PdPtMn₂ (P4/mmm, No. 123) was studied in PBEsol+DMFT (remark: not the ground state), where its largest long-lived d-shell local moment in the paramagnetic state equals 3.993 Bohr magnetons and its maximum equal-time d-shell moment equals 4.080 Bohr magnetons.
CoPdO₂ delafossite (at 7.5 GPa) was studied in PBEsol+DMFT, where its largest long-lived d-shell local moment in the paramagnetic state equals 0.071 Bohr magnetons, its maximum equal-time d-shell moment equals 1.026 Bohr magnetons and its mass enhancement m*/m equals 1.208.
Within PBEsol+DMFT, Ag₂PtPdSr₂Ge₄ (C222, No. 21) is found to have a largest long-lived d-shell local moment in the paramagnetic state of 0.008 Bohr magnetons, a maximum equal-time d-shell moment of 0.654 Bohr magnetons and a mass enhancement m*/m of 1.002.
TiZrAl₂ (P4mm, No. 99) was studied in PBEsol+DMFT, where its largest long-lived d-shell local moment in the paramagnetic state equals 0.228 Bohr magnetons, its maximum equal-time d-shell moment equals 1.661 Bohr magnetons and its mass enhancement m*/m equals 1.123.
Within PBEsol+DMFT, RhMo₃ (Pm3̄n, No. 223) is found to have a largest long-lived d-shell local moment in the paramagnetic state of 0.147 Bohr magnetons, a maximum equal-time d-shell moment of 1.783 Bohr magnetons and a mass enhancement m*/m of 1.169.
Ru₃Zr₂Si (R3̄m, No. 166) was studied in PBEsol+DMFT, where its largest long-lived d-shell local moment in the paramagnetic state equals 0.113 Bohr magnetons, its maximum equal-time d-shell moment equals 1.501 Bohr magnetons and its mass enhancement m*/m equals 1.121.
CuMn (P4/mmm, No. 123) was studied in PBEsol+DMFT, where its largest long-lived d-shell local moment in the paramagnetic state equals 3.131 Bohr magnetons and its maximum equal-time d-shell moment equals 3.384 Bohr magnetons.
Sn₂Rh (Fm3̄m, No. 225) was studied in PBEsol+DMFT, where its largest long-lived d-shell local moment in the paramagnetic state equals 0.035 Bohr magnetons, its maximum equal-time d-shell moment equals 1.107 Bohr magnetons and its mass enhancement m*/m equals 1.029.
Within PBEsol+DMFT, CoNbTiSi₂ (I4̄m2, No. 119) (at 5 GPa) is found to have a largest long-lived d-shell local moment in the paramagnetic state of 0.629 Bohr magnetons, a maximum equal-time d-shell moment of 1.733 Bohr magnetons and a mass enhancement m*/m of 1.559.
NaNiCl3 (R-3) was studied in PBEsol+DMFT, where its largest long-lived d-shell local moment in the paramagnetic state equals 1.889 Bohr magnetons and its maximum equal-time d-shell moment equals 1.919 Bohr magnetons.
Within PBEsol+DMFT, Pd (Fm-3m) (+1.6% uniaxial strain along [111]) is found to have a largest long-lived d-shell local moment in the paramagnetic state of 0.141 Bohr magnetons, a maximum equal-time d-shell moment of 0.740 Bohr magnetons and a mass enhancement m*/m of 1.306.
Within PBEsol+DMFT, Ti₂ZrC (C2/m, No. 12) is found to have a largest long-lived d-shell local moment in the paramagnetic state of 0.131 Bohr magnetons, a maximum equal-time d-shell moment of 1.595 Bohr magnetons and a mass enhancement m*/m of 1.154.
GaAl₂Pd₃O₆ (C2/m, No. 12) was studied in PBEsol+DMFT, where its largest long-lived d-shell local moment in the paramagnetic state equals 0.071 Bohr magnetons, its maximum equal-time d-shell moment equals 0.882 Bohr magnetons and its mass enhancement m*/m equals 1.249.
Within PBEsol+DMFT, Fe₂MgSiP (I4mm, No. 107) (on the lattice of CdFe2SiP) is found to have a largest long-lived d-shell local moment in the paramagnetic state of 0.266 Bohr magnetons, a maximum equal-time d-shell moment of 1.663 Bohr magnetons and a mass enhancement m*/m of 1.373.
Within PBEsol+DMFT, Pt2Cu5Ni (I4/mmm) is found to have a largest long-lived d-shell local moment in the paramagnetic state of 0.435 Bohr magnetons, a maximum equal-time d-shell moment of 1.025 Bohr magnetons and a mass enhancement m*/m of 1.524.
Within PBEsol+DMFT, CoBiS (Pmn21) (+1.5% biaxial strain in the (010) plane) is found to have a largest long-lived d-shell local moment in the paramagnetic state of 0.184 Bohr magnetons, a maximum equal-time d-shell moment of 1.393 Bohr magnetons and a mass enhancement m*/m of 1.448.